Computed values

Formula; Case; Functional; Remark; Result
a-SiO2 with a surface OH coverage of 4.1 per nm²; "reaction O-H* + MoO2Br2 → O-MoO2Br* + HBr at a full inhibitor layer of (dimethylamino)trimethylsilane (bound by SiMe3(NMe2) + H* → SiC3H9* + C2H7N; 2.8 per nm²), in-plane cell area 1.45 nm²"; ωB97M-V//r²SCAN+rVV10; "not checked against measurements; one patch of a glass that a learned potential made; the slab has a lower form"; "saddle-point energy relative to the isolated reactants 0.79 eV; activation barrier relative to the adsorbed state 1.30 eV; TS energy on the inhibited surface relative to that on the uninhibited surface, each at its best site 0.77 eV; final-state energy with products adsorbed, relative to reactants at infinite separation -0.04 eV; reaction energy including product desorption, relative to the separated reactants 0.22 eV"
a-HfO2 with a surface OH coverage of 6.7 per nm²; "reaction O-H* + Hf(NMe2)4 → O-Hf(NMe2)3* + HNMe2 (Hf(NMe2)4 = tetrakis(dimethylamido)hafnium) at a full inhibitor layer of bis(dimethylamino)dimethylsilane (bound by SiMe2(NMe2)2 + H* → SiC4H12N* + C2H7N; 1.7 per nm²), less one molecule per cell,, in-plane cell area 1.19 nm²"; rev-vdW-DF2//r²SCAN+rVV10; "not checked against measurements; one patch of a glass that a learned potential made; other bonds change too"; "saddle-point energy relative to the isolated reactants -1.26 eV; TS energy on the inhibited surface relative to that on the uninhibited surface, each at its best site 0.41 eV; final-state energy with products adsorbed, relative to reactants at infinite separation -1.65 eV; reaction energy including product desorption, relative to the separated reactants -1.66 eV"
bare Ru(0001); "reaction CoCp(CO)2 → Co(C5H5)(CO)* + CO* (CoCp(CO)2 = dicarbonyl(cyclopentadienyl)cobalt) at a full inhibitor layer of acetylacetone (enol) (bound by Hacac → C5H7O2* + ½ H2; 2.5 per nm²), 1.57 nm² cell"; rev-vdW-DF2//r²SCAN+rVV10; "not checked against measurements; its electronic state is in doubt; the inhibitors move aside, over an unknown barrier; the top may be a constrained point on the way into the layer"; saddle-point energy relative to the isolated reactants 0.36 eV
a-Al2O3 with a surface OH coverage of 7.2 per nm²; "reaction MoCl5 → MoCl4* + Cl* at a full inhibitor layer of pivalic acid (bound by tBuCOOH + OH* → C5H9O2* + H2O; 3.6 per nm²), less one molecule per cell,, in-plane cell area 1.11 nm²"; r²SCAN+rVV10; "not checked against measurements; from a constrained structure, not a true saddle; one patch of a glass that a learned potential made; the constraint may raise the top; the slab has a lower form"; "saddle-point energy relative to the isolated reactants -0.17 eV; activation barrier relative to the adsorbed state 0.61 eV; TS energy on the inhibited surface relative to that on the uninhibited surface, each at its best site 1.59 eV"
bare W(110); "reaction [C2H3O2]* + MoOCl4 → Cl* + [C2H3O2]MoOCl3* at a full inhibitor layer of acetic acid (bound by AcOH → C2H3O2* + ½ H2; 7.4 per nm²), 1.48 nm² cell"; r²SCAN+rVV10; "not checked against measurements; from a constrained structure, not a true saddle; its electronic state is in doubt"; saddle-point energy relative to the isolated reactants 1.91 eV
non-crystalline Si3N4 with 4.3 surface NH2 and 4.3 surface NH per square nanometer; "reaction Ru(tmm)(CO)3 → Ru(tmm)(CO)2* + CO (Ru(tmm)(CO)3 = tricarbonyl(trimethylenemethane)ruthenium) at a full inhibitor layer of butyltrihydroxysilane (bound by Si(nBu)(OH)3 + NH2* → SiC4H11O3* + NH3; 3.4 per nm²), less one molecule per cell,, in-plane cell area 1.16 nm²"; optB88-vdW//r²SCAN+rVV10; "not checked against measurements; its edge-sharing tetrahedra may be unusually reactive; one patch of a glass that a learned potential made; the reference layer relaxed to a lower form; the slab has a lower form"; "saddle-point energy relative to the isolated reactants 1.23 eV; activation barrier relative to the adsorbed state 2.18 eV; TS energy on the inhibited surface relative to that on the uninhibited surface, each at its best site 0.52 eV; final-state energy with products adsorbed, relative to reactants at infinite separation 0.89 eV; reaction energy including product desorption, relative to the separated reactants 0.90 eV"
bare TiN(100); "reaction [C4H12NSi]* + Hf(NMe2)4 → NMe2* + [C4H12NSi]Hf(NMe2)3* (Hf(NMe2)4 = tetrakis(dimethylamido)hafnium) at a full inhibitor layer of bis(dimethylamino)dimethylsilane (bound by SiMe2(NMe2)2 → SiC4H12N* + C2H6N*; 1.1 per nm²), 1.78 nm² cell"; optB88-vdW//r²SCAN+rVV10; "not checked against measurements; a higher saddle may lie on the way; an unconfirmed saddle; other bonds change too"; "saddle-point energy relative to the isolated reactants 1.66 eV; activation barrier relative to the adsorbed state 2.66 eV"